Computed values

Crystal, Space group, System, Method, Remark, Result
anatase TiO2, I41/amd, "F on O's site next to a vacancy of Ti, charge -3, atom: O with 2 Ti at 1.80 to 1.84 Å, 2.0 Å from the defect", HSE06 ΔSCF on r2SCAN geometries, such values missed their lab check, O 1s core-level shift relative to the perfect crystal -0.51 eV
"amorphous mixed oxide of indium, gallium and zinc in the atomic proportions 3:2:1", -, "O atom (neighbours Ga at 1.97 Å (which has 5 O), Zn at 2.01 Å (4 O), In at 2.06 Å (5 O), In at 2.27 Å (6 O); 3.12 Å from the defect) at interstitial H (charge -1; as H on metal; nearest metals Ga at 1.8 Å, In at 2.0 Å, Zn at 2.4 Å, In at 2.5 Å and Ga at 2.8 Å)", HSE06 ΔSCF on r2SCAN geometries, "not checked against measurements; a learned potential made the glass; usually not the lowest form at this charge; includes a lasting rearrangement of the glass; without the cell's charged background, about 0.2 eV higher per unit of positive charge", "EB(O 1s) − ⟨EB(O 1s, defect-free film)⟩ 0.79 eV"